Simulation summary

NbTaLiNaO6 in R3, no. 146 | r2SCAN+rVV10 | hole mass (harmonic mean over directions) 2.351 m_e